Simulation summary

| formula | case | method | remark | result |
|---|---|---|---|---|
| vacant O site with nitrogen introduced, located close to where amorphous Al2O3 meets the (001) face of bixbyite In2O3 | distance from interface 1 into the amorphous Al2O3: 1.2 Å | HISS | one site in one model; a lower structure may be missing; includes a wider rearrangement of the stack; not checked against measurements | BE w.r.t. free N atom (positive = bound, midgap E_F in bixbyite In2O3) 2.41 eV |
| V_O with added N near the a-HfO2/a-SiO2 interface (model 2) | distance from interface 1 into the amorphous HfO2: 1.0 Å | hybrid DFT (HSE06) | one site in one model; a lower structure may be missing; not checked against measurements | E_b(N) at constant q = +2 (vs. free N atom, E_b > 0 means bound) 2.16 eV; energy gain on capture of a free N atom (positive if bound), Fermi level at the centre of the a-HfO2 gap 4.54 eV |